When MoH2Cp2 adsorbed on Mo(110) is calculated with detailed balance with unit sticking on r2SCAN+rVV10//rev-vdW-DF2 (remark: the same calculation in rev-vdW-DF2 missed its lab check on binding energies; an adsorbate's ring lies on the surface, and has nearly left its metal; some starts fell apart, so it may be short-lived), the common logarithm of the desorption rate coefficient k_des in s⁻¹ at 200 °C is -36.9, the common logarithm of the desorption rate coefficient k_des in s⁻¹ at 300 °C is -27.4 and the common logarithm of the desorption rate coefficient k_des in s⁻¹ at 400 °C is -20.7.

When Al(iPr-amd)(C2H5)2 adsorbed on Al/Cu-terminated θ-CuAl2(101) (iPr-amd: N,N'-diisopropylacetamidinate) is calculated with detailed balance with unit sticking on rev-vdW-DF2 (remark: this method missed its lab check on binding energies), the common logarithm of the desorption rate coefficient k_des in s⁻¹ at 200 °C is 9.9, the common logarithm of the desorption rate coefficient k_des in s⁻¹ at 300 °C is 11.8 and the common logarithm of the desorption rate coefficient k_des in s⁻¹ at 400 °C is 13.0.

We ran detailed balance with unit sticking on r2SCAN+rVV10//rev-vdW-DF2 on Al(N(CH₃)₂)2(CH₃) adsorbed on the aluminum-terminated (110) face of Al₃Ta (remark: the same calculation in rev-vdW-DF2 missed its lab check on binding energies) and found that its common logarithm of the desorption rate coefficient k_des in s⁻¹ at 400 °C is -2.3.

When HCHO adsorbed on Si/Ti-terminated Ti5Si3(0001) is calculated with detailed balance with unit sticking on RPBE//rev-vdW-DF2 (remark: the same calculation in rev-vdW-DF2 missed its lab check on binding energies; the program warned about an electronic state), the common logarithm of the desorption rate coefficient k_des in s⁻¹ at 200 °C is -5.8, the common logarithm of the desorption rate coefficient k_des in s⁻¹ at 300 °C is -1.8 and the common logarithm of the desorption rate coefficient k_des in s⁻¹ at 400 °C is 0.9.

We ran detailed balance with unit sticking on optB88-vdW//rev-vdW-DF2 on Al(CH₃)ClI* on Al-terminated D0₂₃ (tI16) ZrAl₃(110) (remark: the same calculation in rev-vdW-DF2 missed its lab check on binding energies; some starts fell apart, so it may be short-lived) and found that its common logarithm of the desorption rate coefficient k_des in s⁻¹ at 200 °C is -3.1, its common logarithm of the desorption rate coefficient k_des in s⁻¹ at 300 °C is 0.5 and its common logarithm of the desorption rate coefficient k_des in s⁻¹ at 400 °C is 2.9.

When Rh(100) with adsorbed CH₂CHCHCH₂ is calculated with detailed balance with unit sticking on RPBE//rev-vdW-DF2 (remark: the same calculation in rev-vdW-DF2 missed its lab check on binding energies), the common logarithm of the desorption rate coefficient k_des in s⁻¹ at 200 °C is 3.5, the common logarithm of the desorption rate coefficient k_des in s⁻¹ at 300 °C is 6.0 and the common logarithm of the desorption rate coefficient k_des in s⁻¹ at 400 °C is 7.7.

When Pt(111) with adsorbed HCOOH is calculated with detailed balance with unit sticking on optB88-vdW//rev-vdW-DF2 (remark: the same calculation in rev-vdW-DF2 missed its lab check on binding energies), the common logarithm of the desorption rate coefficient k_des in s⁻¹ at 200 °C is 9.9, the common logarithm of the desorption rate coefficient k_des in s⁻¹ at 300 °C is 11.0 and the common logarithm of the desorption rate coefficient k_des in s⁻¹ at 400 °C is 11.7.

We ran detailed balance with unit sticking on rev-vdW-DF2 on Ru(CO)5 adsorbed on Al/Ru-terminated RuAl(110) (remark: this method missed its lab check on binding energies; a pose with a barely broken bond is lower; some starts fell apart, so it may be short-lived) and found that its common logarithm of the desorption rate coefficient k_des in s⁻¹ at 200 °C is -26.0, its common logarithm of the desorption rate coefficient k_des in s⁻¹ at 300 °C is -18.1 and its common logarithm of the desorption rate coefficient k_des in s⁻¹ at 400 °C is -12.6.

We ran detailed balance with unit sticking on r2SCAN+rVV10//rev-vdW-DF2 on Al(N(CH3)2)2(iPr-amd) adsorbed on Al-terminated Ni2Al3(10-11) (iPr-amd: N,N'-diisopropylacetamidinate) (remark: the same calculation in rev-vdW-DF2 missed its lab check on binding energies) and found that its common logarithm of the desorption rate coefficient k_des in s⁻¹ at 200 °C is -5.6, its common logarithm of the desorption rate coefficient k_des in s⁻¹ at 300 °C is -0.7 and its common logarithm of the desorption rate coefficient k_des in s⁻¹ at 400 °C is 2.7.

We ran detailed balance with unit sticking on optB88-vdW//rev-vdW-DF2 on HCN adsorbed on Ir(100) (remark: the same calculation in rev-vdW-DF2 missed its lab check on binding energies) and found that its common logarithm of the desorption rate coefficient k_des in s⁻¹ at 200 °C is -5.0, its common logarithm of the desorption rate coefficient k_des in s⁻¹ at 300 °C is -1.2 and its common logarithm of the desorption rate coefficient k_des in s⁻¹ at 400 °C is 1.6.

When Co/Si-terminated CoSi₂(110) with adsorbed SiHF₃ is calculated with detailed balance with unit sticking on r2SCAN+rVV10//rev-vdW-DF2 (remark: the same calculation in rev-vdW-DF2 missed its lab check on binding energies), the common logarithm of the desorption rate coefficient k_des in s⁻¹ at 200 °C is 12.5, the common logarithm of the desorption rate coefficient k_des in s⁻¹ at 300 °C is 12.9 and the common logarithm of the desorption rate coefficient k_des in s⁻¹ at 400 °C is 13.1.

When SiCl3OC(CH3)(CHC(CH3)(O)) adsorbed on Sc/Si-terminated ScSi(010) (axes c < a < b) is calculated with detailed balance with unit sticking on r2SCAN+rVV10//rev-vdW-DF2 (remark: the same calculation in rev-vdW-DF2 missed its lab check on binding energies; a lower, chelated state may have been missed), the common logarithm of the desorption rate coefficient k_des in s⁻¹ at 200 °C is -18.2, the common logarithm of the desorption rate coefficient k_des in s⁻¹ at 300 °C is -11.8 and the common logarithm of the desorption rate coefficient k_des in s⁻¹ at 400 °C is -7.3.